Calculated properties

r2SCAN+U gives delafossite CuCrO2 a Cu-site V_zz of -7.98 ×10²¹ V/m², a Cu-site field-gradient asymmetry parameter of 0.00, an unsigned quadrupole coupling constant (QCC) of Cu of 42.4 MHz, a position of the highest-frequency peak in the copper NQR spectrum of 21.2 MHz, a Cr-site V_zz of 1.48 ×10²¹ V/m² and a Cr-site field-gradient asymmetry parameter of 0.32.

r2SCAN+U predicts that Cu4MnCl6F (F-43m, cubic) has a Cu-site V_zz of 2.79 ×10²¹ V/m², a Cu-site field-gradient asymmetry parameter of 0.00, an unsigned quadrupole coupling constant (QCC) of Cu of 14.8 MHz, a position of the highest-frequency peak in the copper NQR spectrum of 7.41 MHz, a Mn-site V_zz of 0.00 ×10²¹ V/m² and a Cl-site V_zz of -12.7 ×10²¹ V/m².

r2SCAN+rVV10 predicts that K6MnTe4 (P63mc) has a Mn-site V_zz of 0.086 ×10²¹ V/m², a Mn-site field-gradient asymmetry parameter of 0.00, an unsigned quadrupole coupling constant (QCC) of Mn of 0.684 MHz and a position of the highest-frequency peak in the manganese NQR spectrum of 0.205 MHz.

r2SCAN predicts that Mo2Ni6P3 (Pmmn) has a Mo-site V_zz of -5.59 ×10²¹ V/m², a Mo-site field-gradient asymmetry parameter of 0.36, an unsigned quadrupole coupling constant (QCC) of Mo of 2.98 MHz and a position of the highest-frequency peak in the molybdenum NQR spectrum of 0.871 MHz.

r2SCAN predicts that YMnCo4 (F-43m, cubic) has an Y-site V_zz of 0.00 ×10²¹ V/m², a Mn-site V_zz of 0.00 ×10²¹ V/m², a Co-site V_zz of -2.53 ×10²¹ V/m², a Co-site field-gradient asymmetry parameter of 0.00, an unsigned quadrupole coupling constant (QCC) of Co of 25.7 MHz and a position of the highest-frequency peak in the cobalt NQR spectrum of 5.50 MHz.

r2SCAN gives HfTaCr (Imma, orthorhombic) a Hf-site V_zz of -6.99 ×10²¹ V/m², a Hf-site field-gradient asymmetry parameter of 0.82, an unsigned quadrupole coupling constant (QCC) of Hf of 569 MHz, a position of the highest-frequency peak in the hafnium NQR spectrum of 113 MHz, a Ta-site V_zz of -7.98 ×10²¹ V/m² and a Ta-site field-gradient asymmetry parameter of 0.97.

r2SCAN gives Sr5Pd2 (C2/c) a Pd-site V_zz of 3.88 ×10²¹ V/m², a Pd-site field-gradient asymmetry parameter of 0.99, an unsigned quadrupole coupling constant (QCC) of Pd of 62.0 MHz and a position of the highest-frequency peak in the palladium NQR spectrum of 16.4 MHz.

r2SCAN gives Sr2Mg5In3 (Ibam) a Sr-site V_zz of 2.44 ×10²¹ V/m², a Sr-site field-gradient asymmetry parameter of 0.15, an unsigned quadrupole coupling constant (QCC) of Sr of 18.0 MHz and a position of the highest-frequency peak in the strontium NQR spectrum of 2.99 MHz.

r2SCAN gives Sc3Ag2Al (P4/mmm, tetragonal) an Ag-site V_zz of -0.14 ×10²¹ V/m², an Ag-site field-gradient asymmetry parameter of 0.00, an Al-site V_zz of -0.86 ×10²¹ V/m², an Al-site field-gradient asymmetry parameter of 0.00, an unsigned quadrupole coupling constant (QCC) of Al of 3.05 MHz and a position of the highest-frequency peak in the aluminum NQR spectrum of 0.914 MHz.

r2SCAN predicts that Rb2RhTe3O12 (R-3m, rhombohedral) has a Rb-site V_zz of 0.85 ×10²¹ V/m², a Rb-site field-gradient asymmetry parameter of 0.19, an unsigned quadrupole coupling constant (QCC) of Rb of 2.75 MHz, a position of the highest-frequency peak in the rubidium NQR spectrum of 1.38 MHz, a Rh-site V_zz of -16.1 ×10²¹ V/m² and a Rh-site field-gradient asymmetry parameter of 0.11.

r2SCAN+rVV10 gives C12H12CoS (C2) a Co-site V_zz of 12.3 ×10²¹ V/m², a Co-site field-gradient asymmetry parameter of 0.98, an unsigned quadrupole coupling constant (QCC) of Co of 125 MHz, a position of the highest-frequency peak in the cobalt NQR spectrum of 24.0 MHz, a S-site V_zz of 15.4 ×10²¹ V/m² and a S-site field-gradient asymmetry parameter of 0.47.

r2SCAN+rVV10 predicts that MoTe3SeBr (P-1, triclinic) has a Mo-site V_zz of 1.18 ×10²¹ V/m², a Mo-site field-gradient asymmetry parameter of 0.77, an unsigned quadrupole coupling constant (QCC) of Mo of 0.626 MHz, a position of the highest-frequency peak in the molybdenum NQR spectrum of 0.172 MHz, a Se-site V_zz of 11.7 ×10²¹ V/m² and a Se-site field-gradient asymmetry parameter of 0.26.

r2SCAN+U gives La2ZnNiO6 (R-3, rhombohedral) an O-site V_zz of 11.3 ×10²¹ V/m², an O-site field-gradient asymmetry parameter of 0.05, an unsigned quadrupole coupling constant (QCC) of O of 7.02 MHz and a position of the highest-frequency peak in the oxygen NQR spectrum of 2.11 MHz.

r2SCAN predicts that TiTaNb4 (C2/m, monoclinic) has a Ti-site V_zz of -0.61 ×10²¹ V/m², a Ti-site field-gradient asymmetry parameter of 0.39, an unsigned quadrupole coupling constant (QCC) of Ti of 3.67 MHz, a position of the highest-frequency peak in the titanium NQR spectrum of 0.774 MHz, a Ta-site V_zz of 3.81 ×10²¹ V/m² and a Ta-site field-gradient asymmetry parameter of 0.25.

r2SCAN gives SrAg(SO4)2 (P-1, triclinic) an Ag-site V_zz of -14.3 ×10²¹ V/m², an Ag-site field-gradient asymmetry parameter of 0.27, a Sr-site V_zz of -3.13 ×10²¹ V/m², a Sr-site field-gradient asymmetry parameter of 0.33, an unsigned quadrupole coupling constant (QCC) of Sr of 23.1 MHz and a position of the highest-frequency peak in the strontium NQR spectrum of 3.81 MHz.

r2SCAN+rVV10 gives AgSbSe2 (Cm, monoclinic) an Ag-site V_zz of 1.18 ×10²¹ V/m², an Ag-site field-gradient asymmetry parameter of 0.27, a Sb-site V_zz of -16.2 ×10²¹ V/m², a Sb-site field-gradient asymmetry parameter of 0.06, an unsigned quadrupole coupling constant (QCC) of Sb of 212 MHz and a position of the highest-frequency peak in the antimony NQR spectrum of 63.6 MHz.

r2SCAN predicts that CuNiS2 (Pmn21, orthorhombic) has a Cu-site V_zz of -2.99 ×10²¹ V/m², a Cu-site field-gradient asymmetry parameter of 0.88, an unsigned quadrupole coupling constant (QCC) of Cu of 15.9 MHz, a position of the highest-frequency peak in the copper NQR spectrum of 8.92 MHz, a Ni-site V_zz of -5.35 ×10²¹ V/m² and a Ni-site field-gradient asymmetry parameter of 0.10.

r2SCAN gives Nb3VB7 (Cmcm, orthorhombic) a V-site V_zz of 3.77 ×10²¹ V/m², a V-site field-gradient asymmetry parameter of 0.60, an unsigned quadrupole coupling constant (QCC) of V of 4.74 MHz and a position of the highest-frequency peak in the vanadium NQR spectrum of 0.977 MHz.

r2SCAN gives MgNi2IrC (P4/mmm, tetragonal) a Mg-site V_zz of 1.27 ×10²¹ V/m², a Mg-site field-gradient asymmetry parameter of 0.00, an unsigned quadrupole coupling constant (QCC) of Mg of 6.11 MHz, a position of the highest-frequency peak in the magnesium NQR spectrum of 1.83 MHz, a Ni-site V_zz of -5.97 ×10²¹ V/m² and a Ni-site field-gradient asymmetry parameter of 0.47.

r2SCAN predicts that BaRuZn2Ga (P4/mmm, tetragonal) has a Ga-site V_zz of -18.0 ×10²¹ V/m², a Ga-site field-gradient asymmetry parameter of 0.00, an unsigned quadrupole coupling constant (QCC) of Ga of 74.5 MHz and a position of the highest-frequency peak in the gallium NQR spectrum of 37.2 MHz.

r2SCAN+U gives CoCrO4H2 (P-3m1, trigonal) a Co-site V_zz of -0.94 ×10²¹ V/m², a Co-site field-gradient asymmetry parameter of 0.22, an unsigned quadrupole coupling constant (QCC) of Co of 9.53 MHz, a position of the highest-frequency peak in the cobalt NQR spectrum of 2.03 MHz, a Cr-site V_zz of 0.76 ×10²¹ V/m² and a Cr-site field-gradient asymmetry parameter of 0.47.

r2SCAN predicts that Zn2Sb (C2/m) has a Sb-site V_zz of 16.7 ×10²¹ V/m², a Sb-site field-gradient asymmetry parameter of 0.79, an unsigned quadrupole coupling constant (QCC) of Sb of 220 MHz and a position of the highest-frequency peak in the antimony NQR spectrum of 60.1 MHz.

r2SCAN predicts that TaW3Mo4 (Pmmm, orthorhombic) has a Ta-site V_zz of -2.42 ×10²¹ V/m², a Ta-site field-gradient asymmetry parameter of 0.67, an unsigned quadrupole coupling constant (QCC) of Ta of 185 MHz and a position of the highest-frequency peak in the tantalum NQR spectrum of 37.8 MHz.

r2SCAN+rVV10 gives SnBi3Sb4 (Amm2, orthorhombic) a Sn-site V_zz of 4.63 ×10²¹ V/m² and a Sn-site field-gradient asymmetry parameter of 0.30.

r2SCAN predicts that Na3Cr3USe8 (R-3m, rhombohedral) has a Na-site V_zz of -0.27 ×10²¹ V/m², a Na-site field-gradient asymmetry parameter of 0.86, an unsigned quadrupole coupling constant (QCC) of Na of 0.673 MHz, a position of the highest-frequency peak in the sodium NQR spectrum of 0.375 MHz, a Cr-site V_zz of -1.39 ×10²¹ V/m² and a Cr-site field-gradient asymmetry parameter of 0.50.

r2SCAN gives Ta3B2P (P63/mmc, hexagonal) a B-site V_zz of 0.30 ×10²¹ V/m², a B-site field-gradient asymmetry parameter of 0.00, an unsigned quadrupole coupling constant (QCC) of B of 0.294 MHz, a position of the highest-frequency peak in the boron NQR spectrum of 0.147 MHz, a P-site V_zz of -0.75 ×10²¹ V/m² and a P-site field-gradient asymmetry parameter of 0.00.

r2SCAN predicts that Ag3AuTe2 (I4132, cubic) has an Ag-site V_zz of -1.97 ×10²¹ V/m², an Ag-site field-gradient asymmetry parameter of 0.96, a Te-site V_zz of 9.50 ×10²¹ V/m² and a Te-site field-gradient asymmetry parameter of 0.00.

r2SCAN predicts that NaAuGe (Imm2, orthorhombic) has a Ge-site V_zz of -2.48 ×10²¹ V/m², a Ge-site field-gradient asymmetry parameter of 0.29, an unsigned quadrupole coupling constant (QCC) of Ge of 11.8 MHz and a position of the highest-frequency peak in the germanium NQR spectrum of 1.95 MHz.

r2SCAN predicts that Zn4CrSe5 (Cm, monoclinic) has a Cr-site V_zz of -2.36 ×10²¹ V/m², a Cr-site field-gradient asymmetry parameter of 0.50, an unsigned quadrupole coupling constant (QCC) of Cr of 8.58 MHz and a position of the highest-frequency peak in the chromium NQR spectrum of 4.46 MHz.

r2SCAN+rVV10 gives In3SbTe2 (I4/mmm, tetragonal) a Sb-site V_zz of 6.33 ×10²¹ V/m², a Sb-site field-gradient asymmetry parameter of 0.00, an unsigned quadrupole coupling constant (QCC) of Sb of 83.1 MHz, a position of the highest-frequency peak in the antimony NQR spectrum of 24.9 MHz, a Te-site V_zz of -3.39 ×10²¹ V/m² and a Te-site field-gradient asymmetry parameter of 0.00.

r2SCAN predicts that MgHf3Pt2 (Pmc21, orthorhombic) has a Mg-site V_zz of 0.52 ×10²¹ V/m², a Mg-site field-gradient asymmetry parameter of 0.66, an unsigned quadrupole coupling constant (QCC) of Mg of 2.50 MHz and a position of the highest-frequency peak in the magnesium NQR spectrum of 0.699 MHz.

r2SCAN predicts that Rb2SrCu3F12 (C2/m, monoclinic) has a Rb-site V_zz of -1.07 ×10²¹ V/m², a Rb-site field-gradient asymmetry parameter of 0.40, an unsigned quadrupole coupling constant (QCC) of Rb of 3.46 MHz, a position of the highest-frequency peak in the rubidium NQR spectrum of 1.78 MHz, a Sr-site V_zz of 8.14 ×10²¹ V/m² and a Sr-site field-gradient asymmetry parameter of 0.27.